Q: What does r2SCAN with HSE06 band edges give for Au<sub>Mg</sub> in MgO (magnesia) (remark: such peaks were too low in GaN; this method missed its lab check on levels)?
A: The luminescence band maximum for radiative capture of a hole by the defect with charge -1 is 2.39 eV.

Task: estimate the r2SCAN with HSE06 band edges result for Mo<sub>Si</sub> in 4H-silicon carbide (on the 2a site with 4 C neighbours at a mean 1.88 Å) (remark: such peaks were too low in GaN).
Answer: luminescence peak if a centre of charge +1 captures an electron radiatively 1.47 eV

Q: What does r2SCAN with HSE06 band edges give for Ru on Al's site in InAl7N8 (Cm) (an ordered alloy, on the 4b site with 4 N neighbours at a mean 1.90 Å) (remark: such peaks were too low in GaN)?
A: The luminescence band maximum for radiative capture of a hole by the defect with charge 0 is 1.93 eV.

Q: What does r2SCAN+rVV10 with HSE06 band edges give for P<sub>Mo</sub> in 2H-molybdenum diselenide (remark: a less sure level; such peaks were too low in GaN; this method missed its lab check on levels)?
A: The luminescence peak if a centre of charge 0 captures an electron radiatively is 0.84 eV.

Task: estimate the r2SCAN with HSE06 band edges result for Ag<sub>Ga</sub> in ZnInGaO<sub>4</sub> (indium gallium zinc oxide) (R3m) (remark: such peaks were too low in GaN).
Answer: luminescence band maximum for radiative capture of a hole by the defect with charge -1 1.28 eV

Q: What does r2SCAN with HSE06 band edges give for Ru<sub>Al</sub> in rhombohedral LAO (R-3c) (remark: such peaks were too low in GaN)?
A: The luminescence band maximum for radiative capture of a hole by the defect with charge 0 is 1.93 eV.

Task: estimate the r2SCAN with HSE06 band edges result for C on O's site in ferroelectric LiTaO3 (R3c) (remark: such peaks were too low in GaN).
Answer: luminescence band maximum for radiative capture of a hole by the defect with charge -2 2.27 eV

Q: What does r2SCAN with HSE06 band edges give for interstitial F in β-Ga2O3 (C2/m) (remark: a lower state may be missing; such peaks were too low in GaN)?
A: The luminescence peak if a centre of charge 0 captures an electron radiatively is 1.11 eV.